optB86b-vdW on r2SCAN geometries run on ZrB2 [P6/mmm], dissolved Cu, rich limits set by the pure elements or spontaneous vacancies, ignoring other compounds (remark: the same calculation in r2SCAN missed its lab check; may not be converged with the cell's size; this route is in doubt) finished: activation energy for Zr-vacancy-mediated diffusion at equilibrium under Zr-rich conditions, referenced to the most stable site = 13.63 eV, B-rich equilibrium activation enthalpy of diffusion via V_Zr, with its most stable site as the zero of energy = 6.46 eV
RPBE on r2SCAN geometries run on ZrC [No. 225], Cu in solid solution, Δμi ≤ 0 and vacancy E_f ≥ 0 as the only bounds on the rich limits, no limits from other compounds (remark: the same calculation in r2SCAN missed its lab check; this route is in doubt) finished: activation energy for Zr-vacancy-mediated diffusion at equilibrium under Zr-rich conditions, referenced to the most stable site = 10.96 eV, C-rich equilibrium activation enthalpy of diffusion via V_Zr, with its most stable site as the zero of energy = 8.33 eV
PBEsol on r2SCAN geometries run on ZrN [No. 225], Na in solid solution, Δμi ≤ 0 and vacancy E_f ≥ 0 as the only bounds on the rich limits, no limits from other compounds (remark: the same calculation in r2SCAN missed its lab check) finished: activation energy for Zr-vacancy-mediated diffusion at equilibrium under Zr-rich conditions, referenced to the most stable site = 6.95 eV, N-rich equilibrium activation enthalpy of diffusion via V_Zr, with its most stable site as the zero of energy = 3.98 eV